At the r2SCAN+rVV10 shifted to the HSE06 gap level, KSbTeSe (P3m1) shows a n_o(589 nm) of 5.09 and a c-axis refractive index at 589 nm of 3.54.
At the DFT (r2SCAN) level, La2PdCu3Sn4 (P-4m2) shows an ε″ (interband, 0.5 eV) of 71, an ε″ (interband, 0.75 eV) of 34, an ε″ (interband, 1 eV) of 22, an ε″ (interband, 1.25 eV) of 20, an ε″ (interband, 1.5 eV) of 18 and an ε″ (interband, 2 eV) of 17.
At the hybrid DFT (HSE06) level, AgCd2AlO4 (I-42m) shows a calculated minimum direct energy gap of 1.78 eV and a calculated SOC-corrected band gap of 1.33 eV.
At the DFT (r2SCAN) level, ZrCr2CP (Cmcm) shows an ε″ (interband, 3 eV) of 14 and an ε″ (interband, 5 eV) of 10.